First-principles data

initially bare Si(111), with adatoms and rest atoms (2×2), after adsorbing 10.4 H per nm², 1.53 nm² cell by r2SCAN+rVV10 (remark: a rebuilt layer, which a real surface needn't reach; this method missed its lab check on level shifts) → vacuum-referenced valence-band maximum (VBM) of the slab -4.91 eV, lowest empty electronic level of the slab, measured from vacuum -3.63 eV
ZnInGaO4 in R3m, H on O's site, ordered model, (1 Ga + 3 Zn)-coordinated O site, charge +1, no free-carrier scattering, 1e20 defects/cm³ by HSE06 (partly with r2SCAN force constants) + T-matrix and Boltzmann transport (remark: the same calculation in r2SCAN missed its lab check on dopants that give free carriers; the real, disordered material conducts heat much less well) → mean phonon-defect scattering rate at 0.5 THz (mass perturbation only) 0.00025 ns⁻¹, mean phonon-defect scattering rate at 1 THz (mass perturbation only) 0.0038 ns⁻¹, mean phonon-defect scattering rate at 1.5 THz (mass perturbation only) 0.018 ns⁻¹, mean phonon-defect scattering rate at 2 THz (mass perturbation only) 0.056 ns⁻¹, mean phonon-defect scattering rate at 3 THz (mass perturbation only) 0.30 ns⁻¹, mean phonon-defect scattering rate at 4 THz (mass perturbation only) 0.95 ns⁻¹
amorphous HfO2/amorphous InGaZnO4 heterostructure, Zn atom (bonded to 4 O at 1.93 to 2.16 Å; 2.2 Å from the defect's centre; 6.8 Å into the amorphous InGaZnO4 from the interface) at an O vacancy (charge 0; 6.5 Å into the amorphous InGaZnO4 from the interface) in a stack by DFT-HSE06 (remark: one small model of the interface) → ground-state intrinsic atomic orbital (IAO) charge on the zinc atom 1.51 e
Ag (silver) in #225, Mn replacing Ag at the coherent twin interface with (111) twin plane by PBEsol on r2SCAN geometries (remark: not checked against measurements) → segregation energy at the site closest to the fault plane (negative = bound) 0.008 eV
[RuCl2(CO)3]2 + N2O thermal ALD of Ru on an Ru(0001) substrate, doses: 10 Pa for 2 s then 100 Pa for 10 s, with 5 s purges by a mean-field microkinetic model on optB88-vdW//rev-vdW-DF2 (worse than guessing on published processes) (remark: this model missed its lab check; the model has no sink for the precursor's carbon, so any that stays limits growth; no growth of Ru, with solid RuO2 favoured; that may be false, as this functional puts deposition too far uphill) → net growth per cycle (GPC) of Ru at 200 °C 0.00 atoms/nm², net growth per cycle (GPC) of Ru at 300 °C 0.00 atoms/nm², net growth per cycle (GPC) of Ru at 400 °C 0.00 atoms/nm²
4H-silicon carbide, complex of H at an interstitial site and a P-for-C substitution, 4H polytype, charge +1, spin 1/2, on the hexagonal site of C, about Cs symmetry, nucleus: C with 4 Si at 1.86 to 1.90 Å, 4.8 Å from the atom with the most spin by PBEsol on HSE06 geometries (remark: this charge is never the stable one) → A_iso(¹³C) 12.1 MHz, axial component b of the carbon-13 hyperfine tensor (A∥ = a + 2b) 2.82 MHz, ∫(ρ↑ − ρ↓) dV over the atom's Voronoi cell 0.029 electrons
a-In-Zn-O (cation ratio In:Zn = 1:1), O atom (bonded to 3 In and 1 Zn; 2.08 Å from the defect) at interstitial H (charge -1; as a hydroxyl; nearest metals Zn at 2.7 Å, In at 2.7 Å, In at 2.8 Å, Zn at 2.8 Å and In at 3.0 Å) by DFT-r2SCAN (remark: not checked against measurements; a learned potential made the glass; it may ionize in a larger cell; metals trap two of the electrons, and in HSE06 such forms are almost never as stable as charge +1; includes a lasting rearrangement of the glass; without the cell's charged background, about 0.2 eV higher per unit of positive charge; with the core hole its sign may differ) → initial-state chemical shift of the O 1s binding energy from its mean in the defect-free film 0.47 eV, initial-state O 1s core-level shift (CLS) from the same atom's binding energy in the pristine structure 0.31 eV
Mo (single atom) / free-standing pristine 1L 1T-HfS2, adatom at its binding site by r2SCAN+rVV10 → Bader partial charge of molybdenum 0.71 e, local magnetic moment on the Mo atom from Hirshfeld partitioning 0.00 μB, total spin magnetic moment 0 μB, minimum Mo–S distance 2.31 Å, minimum Mo–Hf distance 2.94 Å
the gas-phase dissociative electron attachment e⁻ + (CF3)2C=CH2 → CF3C(CF2)CH2 + F⁻, parent molecule: hexafluoroisobutene by CCSD(T)//ωB97X-D3(BJ) (remark: not checked against measurements) → thermochemical threshold at 0 K 1.59 eV
HCl adsorbed on bare MgO(100), coverage 0.71 per nm², reacted: split into Cl (on Mg) and H (on O), 1 Cl-H bond opened by RPBE-D3//r2SCAN+rVV10 (remark: not checked against measurements) → reactive adsorption energy from the gas (negative if exothermic) -1.30 eV
P21/c HfO2 with 3.12% of the cations replaced by Be, charge-balanced by O vacancies at 1.56% site concentration, stress-free, Hf31BeO63 SQS supercell, one configuration by DFT-r2SCAN (remark: not checked against measurements) → computed Eg (counting any defect levels) 4.30 eV
fcc Cu(111) with 12.4 × 10¹⁴ O atoms/cm², randomly deposited and annealed, ensemble average over 2 supercells, each 89 Å² in surface area by DFT-r2SCAN (remark: some of the deposited atoms didn't stay) → mean Cu–O bond distance across the interface between added atoms and substrate 1.90 Å
gaseous VCl3I⁺, singlet, cation of: trichloroiodovanadium by ωB97M-V//ωB97X-D3(BJ) → ΔE_elec(triplet − singlet) 0.55 eV
gas-phase reaction AuMe(C2Me2) → AuMe + butyne, C2Me2: 2-butyne, butyne: 2-butyne by PBE0-D3(BJ) → Au-C internuclear distance to the outgoing ligand in the undissociated reactant 2.215 Å, Wiberg-Mayer bond order to the leaving group (total) 0.51, Bader fragment charge of the leaving ligand before dissociation 0.13 e, electronic dissociation energy to frozen fragments 142 kJ mol⁻¹
bixbyite indium(III) oxide in #206, O self-interstitial, charge -1, spin 1/2, about C1 symmetry, nucleus: In with 7 O at 2.18 to 2.43 Å, 2.43 Å from the atom with the most spin by r2SCAN on HSE06 geometries (remark: this charge is never the stable one; the isotropic part lacks core polarization) → A_iso(¹¹⁵In) -45.5 MHz, axial component of the ¹¹⁵In hyperfine tensor, (A∥ − a_iso)/2 -1.05 MHz
Ag4Sc in #87, r2SCAN-optimized geometry by r2SCAN + Boltzmann transport with a constant mean free path (remark: this method missed its lab check; a component's sign depends on the scattering that is assumed) → 295 K ordinary Hall coeff. (low field, B along a, − for electrons, + for holes) 3.35 ×10⁻¹⁰ m³/C, normal Hall coefficient at 295 K in a weak magnetic field parallel to c (negative for n-type conduction) 1.28 ×10⁻¹⁰ m³/C, direction-averaged initial slope dρ_H/dB of the ordinary Hall resistivity at 295 K (negative if electron-like) 2.66 ×10⁻¹⁰ m³/C
TaC in Fm-3m, randomly placed Si atoms on Ta sites, 12.0 per 100 lattice sites, or 24% of the Ta sites by DFT-PBEsol → mass per unit volume 12.4 g/cm³, relative volume difference from the pristine crystal with the same number of sites (uncertain by 0.5 percentage points or more) -4.3 %
clean RuO2(110) surface with an adsorbed Co_2 cluster, lowest-energy structure found, unreacted with the surface by r2SCAN+rVV10 (remark: this method missed its lab check; rests on an intact structure that is metastable against reacting with the surface; the slab's magnetism may be an artefact) → Eb/n relative to isolated adatoms (positive = attractive) 0.11 eV, energy to remove one atom from the cluster as an isolated adatom 0.22 eV, E_bind per atom, free-atom reference (positive = stable) 3.77 eV
a-Ga-Zn-O (cation ratio Ga:Zn = 5:1), O atom (bonded to 1 Ga and 3 Zn; 2.85 Å from the defect) at an O vacancy holding two H (charge 0; as two H on metals; the missing O was bonded to 2 Ga and 2 Zn; nearest metals Zn at 1.8 Å, Ga at 2.0 Å, Ga at 2.1 Å, Zn at 2.3 Å and Ga at 3.3 Å) by DFT-r2SCAN (remark: not checked against measurements; a learned potential made the glass; with the core hole its sign may differ) → initial-state chemical shift of the O 1s binding energy from its mean in the defect-free film -0.34 eV, initial-state O 1s core-level shift (CLS) from the same atom's binding energy in the pristine structure 0.11 eV
amorphous Si3N4 surface with 4.3 NH2 nm⁻² and 4.3 NH nm⁻², reaction [C5HF6O2]* + HfCp(NMe2)3 → NMe2* + [C5HF6O2]Hf(C5H5)(NMe2)2 (HfCp(NMe2)3 = (cyclopentadienyl)tris(dimethylamido)hafnium) at a full inhibitor layer of hexafluoroacetylacetone (enol) (bound by Hhfac + NH2* → C5HO2F6* + NH3; 1.7 per nm²), A = 1.16 nm² per cell by r2SCAN+rVV10 (remark: one patch of a glass that a learned potential made; the slab has a lower form) → qB(reacting Si, TS) from Bader charge analysis 3.04 e, qB(reacting O, TS) from Bader charge analysis -1.34 e, qB(reacting Hf, TS) from Bader charge analysis 2.42 e, qB(reacting N, TS) from Bader charge analysis -1.19 e
gas-phase reaction SbH2(OEt) → SbH2(OH) + C2H4 by transition-state theory on CCSD(T)//PBE0-D3(BJ) (remark: not checked against measurements) → log10[k∞(200 °C)/s⁻¹] -15.1, log10[k∞(300 °C)/s⁻¹] -10.0, log10[k∞(400 °C)/s⁻¹] -6.4
otherwise H-saturated Si(001)(2×1), reaction AsH2* + H* → AsH* + H2(g) (elimination from an adsorbed fragment; the group's H leaves with the other site's H) at the two atoms of one dimer (Ge-AsH2 and Ge-H), A = 2.36 nm² per surface cell by HSE06-D3(BJ)//r2SCAN+rVV10 (remark: not checked against measurements; a spin crossing wasn't calculated) → Ea 1.86 eV, overall energy barrier including desorption (largest rise from any state to a later one) 1.86 eV
ZrN (zirconium nitride) in #225, Na at an interstitial site by optB86b-vdW on r2SCAN geometries (remark: not checked against measurements) → dissolution energy of Na, referenced to bulk Na 8.67 eV
coherently strained Ru on V(110) by RPBE (remark: the same calculation in r2SCAN+rVV10 missed its lab check on wetting) → energy change per atom on transferring metal from its unstrained bulk to monolayer 1 (negative when it wets) -0.34 eV, differential formation energy per atom of monolayer 2 (reference: unstrained bulk metal) 0.57 eV, differential formation energy per atom of monolayer 3 (reference: unstrained bulk metal) 0.26 eV, Δγ for the first monolayer, bulk-metal reference -0.83 J/m^2, mean adatom binding energy in the first ML, gas-phase atom reference (positive = bound) 6.31 eV, energy per atom for the first ML to go subsurface, under the outermost substrate layer 0.19 eV